β-Si3N4(0001) with 6.0 NH2 and 6.0 NH per nm², adsorbed product of the step N-H* + HfCl4 → N-HfCl3* + HCl, coverage 0.67 per nm² by r2SCAN on r2SCAN+rVV10 geometries (remark: the product may have lower forms) => vacuum level (VL) shift due to the adsorbate, referenced to the adsorbate-free surface 1.67 eV
amorphous In-Zn-O with In:Zn = 2:1, O atom (bonded to 3 In and 1 Zn at 2.01 to 2.37 Å), sample 1, generated by quenching, no defect introduced by r2SCAN with semicore states (remark: such values missed their lab check; a learned potential made the glass) => C_Q (e²qQ/h) of ¹⁷O 1.66 MHz
a-TiO2 slab with 4.1 surface OH per nm², reaction Ru(tmm)(CO)3 → Ru(tmm)(CO)2* + CO (Ru(tmm)(CO)3 = tricarbonyl(trimethylenemethane)ruthenium) at a full inhibitor layer of acetylacetone (enol) (bound by Hacac + OH* → C5H7O2* + H2O; 2.0 per nm²), less one molecule per cell,, surface cell area 1.46 nm², p = 10 Pa by transition-state theory on rev-vdW-DF2//r2SCAN+rVV10 (remark: not checked against measurements; one patch of a glass that a learned potential made; with estimated vibrations) => Arrhenius-form activation energy for release of the gaseous product from the surface at 250 °C 0.20 eV, log10 of the first-order rate constant for desorption of the gaseous product in s⁻¹ at 250 °C 12.4
cristobalite-like germanium diselenide in I-42d, tetragonal, Cl_Se center by HSE06 hybrid DFT (remark: the host's gap may be too narrow; this method missed its lab check) => (+/-) charge transition level above the VBM 1.39 eV, (+/-) charge transition level below the CBM 1.09 eV
Ta (single atom) / free-standing 1L h-BN with tetravacancy (1 B + 3 adjacent atoms missing) by HSE06+rVV10 on r2SCAN+rVV10 geometries (remark: not checked against measurements; leaving the opening costs more) => barrier to cross the sheet from its landing position 0.02 eV
orthorhombic disilicon dinitride oxide in Cmc21, orthorhombic, Co_Si center, lowest formation energy configuration for each q by r2SCAN meta-GGA (remark: the supercell may bias an open shell's anisotropy; not checked against measurements) => lowest principal elastic dipole moment at charge 0 (positive sign: defect expands the lattice) 3.9 eV, middle principal value of the elastic dipole tensor Pij at q = 0 (positive = expands the crystal) 6.9 eV, elastic dipole tensor, max. principal value (q = 0, > 0 for expansion) 7.4 eV
reaction [MoO2(OH)2(H2O)] + C2H4O2 ⇌ [MoO2(C2H3O2)(OH)(H2O)2] in aqueous solution, ligand, in any protonation state: acetate by LC-ωPBE-D3(BJ)/SMD//B3LYP-D4 with no outer waters (remark: not checked against measurements, and ωB97M-V/SMD's mean absolute error on binding constants is 8.1 log units) => logarithm of the equilibrium constant (log_10 K) at 25 °C -2.0
(O2)_Se in free-standing monolayer InSe by HSE06 hybrid DFT (remark: the carrier is lower when delocalised; one charge is never the lowest in HSE06 (negative U); such values missed their lab check) => (0/-) charge transition level above the VBM 2.85 eV, (0/-) charge transition level below the CBM -0.58 eV, ε(0/-1) − E_vac -3.58 eV, (-/2-) charge transition level above the VBM 2.29 eV, (-/2-) charge transition level below the CBM -0.02 eV, ε(-1/-2) − E_vac -4.14 eV
cubic scandium oxide in Ia-3, cubic, F_i center, at the lowest point of the migration energy curve by HSE06 hybrid DFT (remark: not checked against measurements) => lowest principal value of the force dipole tensor at defect charge q = -1, Fermi level at the top of the valence band (positive when it dilates the crystal) 5.3 eV, middle eigenvalue of the elastic dipole tensor, charge state -1, EF at the valence band maximum (positive for lattice expansion) 8.9 eV, largest principal value of the elastic dipole tensor in charge state -1 with the Fermi level at the VBM (positive for lattice expansion) 8.9 eV
transition state of the gas-phase ligand metathesis of ScCl3 with SiH2I2 yielding ScCl2I and SiH2ClI, reaction path with 2S+1 = 1 by ωB97X-D3(BJ) => magnitude of the imaginary wavenumber 139 cm⁻¹, Hirshfeld charge of the first reactant fragment -0.10 e
amorphous InGaZnO_x (In/Ga/Zn molar ratio 2/2/1), O atom (of a hydroxyl; neighbours Ga at 1.90 Å (which has 4 O), In at 2.26 Å (5 O); H at 0.975 Å; 0.97 Å from the defect) at interstitial H (charge -1; as a hydroxyl; nearest metals Ga at 2.3 Å, Ga at 2.8 Å, In at 2.9 Å, Zn at 2.9 Å and In at 3.3 Å) by r2SCAN meta-GGA (remark: not checked against measurements; a learned potential made the glass; metals trap two of the electrons, and in HSE06 such forms are almost never as stable as charge +1; includes a lasting rearrangement of the glass; without the cell's charged background, about 0.2 eV higher per unit of positive charge; with the core hole its sign may differ) => initial-state O 1s core-level binding energy shift relative to the O average in the defect-free film 0.31 eV, initial-state chemical shift of the O 1s XPS binding energy from the same atom's defect-free value 1.10 eV
methylated a-SiO2 slab modeling SiOCH, bearing 2.8 Si-CH3 groups and 1.4 OH groups per nm², MoCl5 adsorbed on a full inhibitor layer of (dimethylamino)trimethylsilane (bound by SiMe3(NMe2) + H* → SiC3H9* + C2H7N; 0.7 per nm²), slab cell with a surface area of 1.45 nm² by optB88-vdW//r2SCAN+rVV10 (remark: not checked against measurements; one patch of a glass that a learned potential made; the slab may have a lower form) => adsorption energy for molecular (undissociated) adsorption, negative if favourable -0.74 eV
amorphous InGaZnO_x (In/Ga/Zn molar ratio 2/1/3), In atom (bonded to 5 O; 3.62 Å from the defect) at interstitial H (charge -1; as H on metal; nearest metals In at 1.8 Å, In at 2.5 Å, In at 2.9 Å, In at 3.2 Å and Zn at 3.3 Å) by LAK on r2SCAN geometries (remark: such values missed their lab check, which had only other elements; a learned potential made the glass; usually not the lowest form at this charge) => ¹¹⁵In quadrupole coupling C_Q (eQV_zz/h) -224 MHz
the reaction Al(CH3CH(CH2)CH3)3Cl* + Rh(CO)2* → Al(CH3CH(CH2)CH3)2Cl* + Rh(CH3CH(CH2)CH3)(CO)2* on Al/Rh-terminated RhAl(110) by RPBE//rev-vdW-DF2 (remark: this method puts whole depositions too far uphill; an adsorbate has partly split) => surface reaction energy ΔE, each adsorbate in its own cell -0.34 eV
gas-phase reaction Al(acac)I2 → AlI2 + acac, acac: acetylacetonate by r2SCAN+rVV10//PBE0-D3(BJ) (remark: not checked against measurements) => molar enthalpy of reaction at 298 K 551.6 kJ/mol
borophosphosilicate glass with three B and two P to 14 Si (modelled as Si28B6P4O75), one Ne atom by transition-state theory on r2SCAN+rVV10 (remark: not checked against measurements; the glass is a bond-switching model; uncertain by an order of magnitude or more; a real film may be far more permeable; in some cells the top is approximate, as no saddle converged) => log10 permeability in mol/(m s Pa) at 25 °C (dilute-gas limit, median of 5 cells) -17.4, log10 permeability in mol/(m s Pa) at 200 °C (dilute-gas limit, median of 5 cells) -15.9, log10 permeability in mol/(m s Pa) at 400 °C (dilute-gas limit, median of 5 cells) -15.2, log10 permeability in mol/(m s Pa) at 900 °C (dilute-gas limit, median of 5 cells) -14.4
gas-phase dissociative ionization e⁻ + MoO2(NEtMe) → MoO2⁺ + NEtMe + 2 e⁻ by ωB97M-V//ωB97X-D3(BJ) (remark: not checked against measurements) => thermochemical threshold at 0 K 12.46 eV
amorphous InGaZnO_x (In/Ga/Zn molar ratio 1/4/1), In atom (bonded to 5 O; 2.97 Å from the defect) at interstitial H (charge +1; as a hydroxyl; nearest metals Ga at 2.5 Å, Zn at 2.5 Å, In at 3.0 Å, Ga at 3.4 Å and In at 3.4 Å) by r2SCAN meta-GGA (remark: such values missed their lab check, which had only other elements; a learned potential made the glass) => ¹¹⁵In quadrupole coupling C_Q (eQV_zz/h) 223 MHz, quadrupole asymmetry parameter η 0.59
O vacancy with one H inside, in amorphous GaZnO (cation ratio Ga:Zn = 1:1), site mean by r2SCAN + transition-state theory (remark: a learned potential made the glass; not checked against measurements) => log10 of the hop rate (s⁻¹) for the lowest-barrier H jump between metal atoms, charge state +1, 100 °C -11.2, log10 of the hop rate (s⁻¹) for the lowest-barrier H jump between metal atoms, charge state +1, 250 °C -4.2, log10 of the hop rate (s⁻¹) for the lowest-barrier H jump between metal atoms, charge state +1, 400 °C -0.3
gaseous C2HF3, name: trifluoroethylene by ωB97X-D3(BJ) => zero-point energy 0.809 eV, lowest harmonic vibrational frequency 236 cm⁻¹, maximum harmonic wavenumber ν̃_max 3274 cm⁻¹
octafluorocyclobutane adsorbed on Ge(100)-(2×1), with one Cl on each dimer atom, molecular adsorption, coverage 0.78 nm⁻² by r2SCAN+rVV10 (remark: not checked against measurements) => adsorption energy E_ads (negative = exothermic) -0.25 eV
reactant complex (RC) of the oxidative addition IrCl(CO)2(g) + H2O(g) → IrH(OH)Cl(CO)2(g), singlet state by ωB97X-D3(BJ) => molar entropy at 298 K and 1 bar referenced to the isolated reactants -150.5 J/(mol K), Hirshfeld charge of the first reactant fragment -0.21 e
clean NiAl(110) surface, surface Al atom (bonded to 6 Ni and 4 Al, and to Cl of the adsorbate; 0.1 Å above the adsorbate-free surface's top heavy atom; one of 4 alike) beside intact adsorbed TaCl5, surface coverage 1.08 nm⁻² by RPBE ΔSCF on r2SCAN+rVV10 geometries (remark: its lab check passed, but had no case like this) => XPS chemical shift of Al 2p3/2 from the substrate component 0.41 eV
oxidation by aqueous HO2⁻ of the Ge–Ge bond in germanium modeled as a GeH(GeH3)F–GeH3 cluster, 3 extra explicit H2O, [etchant] = 1 M, multistep oxidation pathway by ωB97M-V/SMD//B3LYP-D4 (remark: this method missed its lab check; no saddle was found, so a constrained structure stands in for it) => Eel(TS1, Ge-O formation) − Eel(separated reactants) -31.4 kJ/mol